{"compound": "La2CoZnBi", "space_group": "P4/mmm", "system": "neutral Bi-on-Co antisite, 30-atom cell", "method": "DFT-PBEsol", "density of states within about 0.4 eV of the Fermi level [states/eV per atom]": 0.436}
{"compound": "Mo4GaS8", "space_group": "F-43m", "method": "rSCAN", "remark": "doubtful: the cells may differ in a second way, such as a distortion that only some of them made, so their differences needn't come from the stated change", "density of states within about 0.4 eV of the Fermi level [states/eV per atom]": 0.425}
{"compound": "HfRhP", "space_group": "P31m", "system": "Rh(Hf)^{0} defect, supercell of 27 atoms", "method": "rSCAN", "density of states within about 0.4 eV of the Fermi level [states/eV per atom]": 0.491}
{"compound": "Au5Ag", "space_group": "Cmmm", "system": "Mg(Ag) defect, site fraction 1/6", "method": "hybrid DFT (HSE06)", "density of states within about 0.4 eV of the Fermi level [states/eV per atom]": 0.222}
{"compound": "Ca3InO", "space_group": "Pm-3m", "system": "Na(Ca) defect, 4.17% Na-doped", "method": "TASK", "density of states within about 0.4 eV of the Fermi level [states/eV per atom]": 0.479}
{"compound": "ScHfRuNi", "space_group": "F-43m", "system": "Co substituting for Ru, 1 in 8", "method": "DFT (r2SCAN)", "density of states within about 0.4 eV of the Fermi level [states/eV per atom]": 0.650}
{"compound": "Zr5BN4", "space_group": "I4/m", "method": "hybrid DFT (HSE06)", "density of states within about 0.4 eV of the Fermi level [states/eV per atom]": 0.230}
{"compound": "PtPd8", "space_group": "I4/mmm", "system": "V(Pd)^{0} defect (next to 10 Pd and 2 Pt), supercell of 27 atoms", "method": "TASK", "density of states within about 0.4 eV of the Fermi level [states/eV per atom]": 1.597}
{"compound": "Ge2BiSbTe6", "space_group": "Cm", "method": "TASK", "density of states within about 0.4 eV of the Fermi level [states/eV per atom]": 0.298}
{"compound": "Hf2TaSe3Te3", "space_group": "P3m1", "method": "TM", "density of states within about 0.4 eV of the Fermi level [states/eV per atom]": 0.366}
{"compound": "Pt3Ni5", "space_group": "C2/m", "method": "r2SCAN+rVV10", "density of states within about 0.4 eV of the Fermi level [states/eV per atom]": 0.907, "spin polarisation near the Fermi level [%]": -56.04, "largest spin moment on one atom [μB]": 0.989}
{"compound": "Mn2Ga5", "space_group": "P4/mbm", "system": "Ti(Mn) defect, site fraction 1/12", "method": "DFT (r2SCAN)", "density of states within about 0.4 eV of the Fermi level [states/eV per atom]": 0.379, "spin polarisation near the Fermi level [%]": 2.57, "net spin moment of the cell [μB]": 28.52, "largest spin moment on one atom [μB]": 3.103}
{"compound": "MgIn5O8", "space_group": "F-43m", "method": "DFT-PBEsol", "density of states within about 0.4 eV of the Fermi level [states/eV per atom]": 0.078}
{"compound": "Ba6GaSb2", "space_group": "P31m", "system": "B(i)^{0} defect, supercell of 27 atoms", "method": "hybrid DFT (HSE06)", "density of states within about 0.4 eV of the Fermi level [states/eV per atom]": 0.571}
{"compound": "TaNiAgAl", "space_group": "F-43m", "method": "MS2", "density of states within about 0.4 eV of the Fermi level [states/eV per atom]": 0.491}
{"compound": "Pd7CuP2", "space_group": "Fmmm", "system": "Au(Pd) defect (12-fold site), site fraction 1/21", "method": "r2SCAN+rVV10", "density of states within about 0.4 eV of the Fermi level [states/eV per atom]": 0.440}